First-principles data

## bare (111)-oriented iridium surface, O atom (bonded to H and C) of intact adsorbed acetic acid, 0.98 nm⁻² coverage
PBEsol ΔSCF on r2SCAN+rVV10 geometries results
remark: not checked against measurements
core-level O 1s binding-energy shift (relative to O bonded to H and C in gaseous AcOH, after adding the adsorbate-free surface's work function): -1.47 eV

## Mn at the Σ9 (114)[1-10] symmetric tilt grain boundary in bcc Mo, substituted for Mo, areal solute concentration 4.75 atoms/nm²
DFT (r2SCAN) results
shortest Mn-Mo distance: 2.43 Å
Bader charge of the Mn solute: -0.19 e
expansion normal to the boundary, relative to the clean one: -0.25 Å

## B2 ScIr, at the r2SCAN equilibrium geometry
r2SCAN+SOC + Boltzmann transport with a constant mean free path results
remark: not checked against measurements
transverse orbital magnetoresistance Δρ/ρ (averaged over three axes, with field times mean free path at 100 T nm): 4.7 %
transverse orbital magnetoresistance Δρ/ρ (averaged over three axes, with field times mean free path at 1000 T nm): 130 %
longitudinal orbital magnetoresistance Δρ/ρ (averaged over three axes, with field times mean free path at 100 T nm): 0.78 %
longitudinal orbital magnetoresistance Δρ/ρ (averaged over three axes, with field times mean free path at 1000 T nm): 7.1 %

## outward hopping of N at the Si termination of IrSi(011), axes b < a < c, 1.3 N atoms/nm², from its most stable site 2.15 to 4.3 Å deep to that up to 2.15 Å deep
RPBE + harmonic transition-state theory on rescaled rev-vdW-DF2 geometries and vibrations results
remark: not checked against measurements; a whole plane shifted sideways, so it may depend on the slab's size
log10 of the rate constant in s⁻¹ (200 °C): -0.3
log10 of the rate constant in s⁻¹ (300 °C): 2.0
log10 of the rate constant in s⁻¹ (400 °C): 3.7

## wurtzite Al0.75Sc0.25N with 16.7% La on the cation sublattice, (0001) film, +1% biaxial strain, one Al28Sc12La8N48 SQS
DFT-PBEsol results
remark: not checked against measurements
longitudinal sound speed along c at open circuit: 7.23 km/s

## isolated neutral Cr–Hg atom pair, lowest-energy state found, with respect to the isolated atoms
scalar-relativistic Hartree-Fock results
remark: not checked against measurements
interaction energy (0.7 Å apart): 760.5 eV
interaction energy (0.8 Å apart): 447.0 eV
interaction energy (0.9 Å apart): 275.7 eV
interaction energy (1 Å apart): 176.5 eV
interaction energy (1.1 Å apart): 116.7 eV
interaction energy (1.2 Å apart): 79.78 eV

## sapphire (Al2O3), aluminum-site gold, q = +2, defect density 1×10²⁰ cm⁻³, without phonon-carrier scattering, orientational average
r2SCAN + T-matrix and Boltzmann transport results
remark: this method missed its lab check on dopants that give free carriers; may not be converged in the phonon mesh
lattice thermal conductivity at 300 K (with only the defect's mass change): 27.6 W/(m K)

## gaseous AgCl(PMe3)⁻, doublet, anion of: chloro(trimethylphosphine)silver
ωB97X-D3(BJ) results
remark: the ion is at best metastable
Ag-Cl distance: 2.618 Å
Ag-P distance: 2.523 Å
Cl-Ag-P angle: 84 degrees

## hydroxylated m-ZrO2(-111) slab with 4.5 bridge-bonded OH per nm² of surface, surface Zr atom (bonded to 7 O, and to Cl of the adsorbate; 1.1 Å below the adsorbate-free surface's top heavy atom) beside reacted Si(nPr)Cl3 (split into C3H7Cl2Si (on O and Zr) and Cl (on Zr)), 0.75 nm⁻² coverage
HSE06 ΔSCF on r2SCAN+rVV10 geometries results
remark: its lab check passed, but had no case like this; other products may be lower; less sure for a transition metal in a compound
core-level Zr 3d5/2 binding-energy shift (relative to the substrate's own line): 0.32 eV

## a-In–Ga–Zn–O with cation ratio In:Ga:Zn = 1:1:2, Zn atom (bonded to 4 O at 1.95 to 2.05 Å) (the lower in coupling of 2 such), pristine, quenched model 1
r2SCAN with semicore states results
remark: such values missed their lab check; a learned potential made the glass
quadrupole coupling C_Q of ⁶⁷Zn: -17.8 MHz

## copper tin sulfide (Cu5Sn2S7) [C2, No. 5], crystal structure from r²SCAN, cell edges b, c, a in order of increasing length
r2SCAN + Boltzmann transport with a constant mean free path results
remark: this method missed its lab check
ordinary weak-field Hall coefficient at 295 K (negative if electron-like) (averaged over directions): 11.7 ×10⁻¹⁰ m³/C

## silicon (100)-(2×1) with a single hydrogen on each dimer atom, after 1.7 H per nm² are replaced by chlorine, 1.18 nm² slab cell
r2SCAN+rVV10 results
remark: from a provisional projection
mean Cl-Si ICOHP (added Cl bonded to 1 Si): -6.97 eV
mean Cl-Si bond order ICOBI (added Cl bonded to 1 Si): 0.88

## H-containing amorphous SiBCN (8 at.% H, simulated as Si28B24N54C8H10), reaction B-N + NH3 → B-NH2 + H-N of one molecule with one B-N bond, at one 1.46 Å bond picked for a low transition state, with the attacked B bonded to 1 N and 2 C, and the leaving N to 1 B and 2 Si at angles of 98° and 130° to the bond, in the product
r2SCAN+rVV10 results
remark: the glass is a bond-switching model; the attacked bond doesn't fully break
Bader charge of the attacked B: 1.93 e
Bader charge of the leaving N: -2.04 e
Bader charge of the molecule's N: -1.63 e
Bader charge of the transferred H: 0.49 e

## bare (111)-oriented rhodium surface, surface Rh atom (bonded to 9 Rh, and to Cl of the adsorbate; 0.1 Å above the adsorbate-free surface's top heavy atom; one of 7 alike) beside the adsorbed product of the step MoCl5 → MoCl4* + Cl*, 1.01 nm⁻² coverage
r2SCAN+rVV10 results
remark: the product may have lower forms
shortest bond length Rh-Rh: 2.65 Å
longest bond length Rh-Rh: 2.72 Å
bond length Rh-Cl (to the adsorbate): 2.62 Å

## Ga-Zn-O in the amorphous phase (Ga:Zn at. ratio 1:2), Ga atom (neighbours O at 1.79, 1.83 and 1.84 Å; nearest metal Ga at 2.88 Å; 1.75 Å from the defect) at an O vacancy (charge +1; the missing O was bonded to 2 Ga and 1 Zn; nearest metals Ga at 1.7 Å, Ga at 1.7 Å, Zn at 2.2 Å, Zn at 2.7 Å and Zn at 3.6 Å)
DFT (r2SCAN) results
remark: a learned potential made the glass; this form is never the stable one in HSE06
net s spin on the atom (in its PAW sphere): 0.019 electrons
net p spin on the atom (in its PAW sphere): 0.056 electrons
net d spin on the atom (in its PAW sphere): 0.016 electrons

## wurtzite Al0.75Sc0.25N with 16.7% Y on the cation sublattice, (0001) film, 0% biaxial strain, one Al28Sc12Y8N48 SQS
r2SCAN+rVV10 results
remark: this method missed its lab check
electromechanical coupling kt²: 20.7 %